Computed values

crystal	space group	system	theory	remark	result
ferroelectric Pca2_1 ZrO₂(001) film sandwiched between W(110) electrodes under short-circuit conditions	-	8 cation planes thick, bcc W strained to fit the film, abrupt single-domain model, polarization counted from cubic fluorite, with 1/2 O added and 1/2 H added for each outermost cation at its top interface, polarized toward the top interface	PBEsol on r²SCAN+rVV10 geometries	not checked against measurements	change in conduction band offset at the top electrode relative to the stoichiometric interface -0.53 eV
an α-In2Se3-type monolayer of Ga2Te3	-	relaxed from a polar start, fourfold metal below and sixfold above	DFT (LDA)	not checked against measurements; the polar form is unstable; another form is lower than the polar one	lattice parameter a 4.037 Å
layer of atomic H on the Mo/Si-terminated tetragonal MoSi2(110) surface	-	H coverage of 9.3 atoms/nm²	rev-vdW-DF2	this method missed its lab check on pure metals; metastable, as a structure with two adatoms bonded lies lower	average H binding energy per atom relative to gas-phase ½ H₂, negative when exothermic -0.30 eV
a-SiO₂ surface at a coverage of 4.1 OH/nm²	-	band of the symmetric C-H stretch of CH3 bonded to N (one mode per cell) at the reacting site after the step O-H* + (O)2Hf(NEtMe)2* → (O)3Hf(NEtMe)* + HNEtMe (earlier: Hf(NEtMe)4 binds at O-H and loses NEtMe as HNEtMe, then the grafted group loses NEtMe as HNEtMe to another O-H), slab model with a cell area of 1.5 nm²	rev-vdW-DF2	not checked against measurements; one small patch, and a learned potential made the glass; the product may have lower forms	IR band intensity per simulation cell (electric field along the surface normal) 49 km/mol
amorphous multicomponent oxide with In, Ga and Zn cations in a mole ratio of 3:2:1	-	Ga atom (bonded to 5 O; to 6 O without the defect; 3.54 Å from the defect) at interstitial H (charge -1; as H on metal; nearest metals Zn at 1.8 Å, In at 1.8 Å, In at 2.7 Å, Zn at 3.3 Å and Zn at 3.3 Å)	DFT-r2SCAN	such values missed their lab check; a learned potential made the glass; usually not the lowest form at this charge	⁷¹Ga quadrupole coupling constant (C_Q) -24.2 MHz; η_Q 0.46
tetragonal WSi₂ (tungsten silicide)	I4/mmm	freestanding 1.14-nm-thick (110)-oriented thin film, 5 atomic layers thick, top surface covered by an ordered fluorine overlayer at 5.6 atoms nm⁻², T = 300 K, current ∥ [1-1-1]	PBEsol + non-self-consistent spin-orbit coupling on rescaled r²SCAN geometries	not checked against measurements; functionals differ widely on its moments	ballistic electrical conductance per unit width with a rigid -0.2 eV shift of the Fermi level 5.78 G₀/nm; ballistic electrical conductance per unit width with a rigid -0.1 eV shift of the Fermi level 6.07 G₀/nm; ballistic electrical conductance per unit width with a rigid +0.1 eV shift of the Fermi level 5.54 G₀/nm; ballistic electrical conductance per unit width with a rigid +0.2 eV shift of the Fermi level 5.37 G₀/nm
ZrSSe (Se-Zr-S from the bottom) on GaSe bilayer in AbbA AcB stacking	-	stacking notation starts at the bottom, capitals mark anions, common in-plane lattice imposed on the layers	optB86b-vdW	not checked against measurements; sensitive to the choice of valence shells	ΔE_stack w.r.t. AbbA BaC 62.94 meV per unit cell; interlayer separation measured between the facing planes of atoms 3.718 Å
the aqueous cleavage of the Si-Cl bond of Si(SiH3)3-Cl (a cluster model of silicon after a halogen's etch) by OH⁻	-	4 further explicit waters, etchant at 1 mol/L, associative path	LC-ωPBE-D3(BJ)/SMD//B3LYP-D4	this method missed its lab check; rough, as its top isn't a saddle	Gibbs free energy of activation ΔG‡ at 25 °C for the greatest climb from the reactants or any previously reached minimum 33.3 kJ mol⁻¹; common logarithm of the transition-state theory (TST) rate per bond per second in 1 molar etchant at 25 °C 7.0
monoclinic P21/c Hf₀.₅Zr₀.₅O₂ with 12.5% cation-site Ho doping and 3.12% of O sites vacant for charge compensation	-	fully relaxed Hf₁₄Zr₁₄Ho₄O₆₂ supercell, one special quasi-random structure	DFT-PBEsol	not checked against measurements	mean high-frequency relative permittivity 4.97
amorphous gallium zinc oxide with an atomic Ga:Zn ratio of 1:2	-	Ga atom (bonded to 4 O; 3.51 Å from the defect) at interstitial H (charge -1; as a hydroxyl; nearest metals Zn at 2.4 Å, Zn at 2.4 Å, Zn at 2.4 Å, Zn at 2.7 Å and Ga at 2.9 Å)	HSE06 on r²SCAN geometries	such values missed their lab check; a learned potential made the glass; it may ionize in a larger cell; metals trap two of the electrons, and in HSE06 such forms are almost never as stable as charge +1; includes a lasting rearrangement of the glass	⁷¹Ga quadrupole coupling constant (C_Q) 16.3 MHz
vacancy of O at the head-to-tail 90° domain wall on (011) in polar orthorhombic (Pca21) HfO2	-	a twin that exchanges b and c, by the operation (a,c,b), charge 0, defect at (0.25, 0.75, 0.25) of the non-polar parent's cell, O site 3-fold in one domain and 4-fold in the other, one defect per 74 Å² of wall	r²SCAN+rVV10	not checked against measurements; the wall slides freely from some places	binding energy between defect and domain wall, E_b > 0 for attraction 0.250 eV
clean Mo(110) surface	-	band of the umbrella of CH3 bonded to C (mixed with the antisymmetric deformation of CH3 bonded to C; the higher in wavenumber of 2 such; one mode per cell) at the reacting site before the step Et* + H* → C2H6 (earlier: C2H6 dissociates at a bond to H), slab model with a cell area of 1.1 nm²	r²SCAN+rVV10	such values missed their lab check in r2SCAN+rVV10	harmonic vibrational frequency 1570 cm-1; harmonic wavenumber ν̃ of the deuterated analogue (D instead of H) 1160 cm-1
V_O + S near the interface of a-Al₂O₃ on a-InGa₃Zn₂O₈	-	0.3 Å into the a-InGa₃Zn₂O₈ from interface 1	HISS	one site in one model; includes a wider rearrangement of the stack; a lower structure may be missing; the passivant doesn't stay bonded at the defect; an unsure charge correction; its depth differs with its charge; not checked against measurements	energy gain on capture of a free S atom (positive if bound), Fermi level at the a-InGa₃Zn₂O₈ valence band maximum 11.91 eV; E_bind of S (isolated-atom reference, positive = stable against loss of the atom), E_F at mid-gap of amorphous InGa₃Zn₂O₈ 4.29 eV
diffusion of the pair of substitutional Pd and a vacancy on Ni sites along the Σ5 (310)[001] symmetric tilt grain boundary in CsCl-type NiAl	-	-	DFT-PBEsol	not checked against measurements	defect formation energy at the boundary minus that of the same defect in bulk NiAl -0.77 eV
the aqueous reaction S(O)2(OH)(OOH) + SiH2(OH)(SbH2) → H2SO4 + SiH2(OH)(OSbH2)	-	undissociated molecules at 1 mol/L in pure water, no explicit solvent	DLPNO-CCSD(T)/CBS//B3LYP-D4 plus ωB97M-V/SMD solvation	checked against only a few measurements	ΔG_rxn at 25 °C -452.5 kJ mol⁻¹
beta-trisilicon tetranitride	-	Mg dopant on a Si site next to antisite Si on the N sublattice, N site in a shell of 3 Si, mean radius 1.73 Å, charge states 0 and -1 with net moments of 1 μB and 0 μB respectively, the -1 state being metastable	DFT-HSE06	-	transition level ε(0/-) measured from the VBM 3.87 eV; transition level ε(0/-) measured down from the CBM 1.90 eV